Sr2Ti2Sb2OF2 in No. 139, under biaxial strain of +1% in the (001) plane | PET-OMat-S (machine-learned potential) | volume per atom 20 Å³/atom